DFT results

## tetradymite-type Sb2Te2Se(0001) surface
r²SCAN+rVV10 results
surface energy σ: 0.10 J m⁻²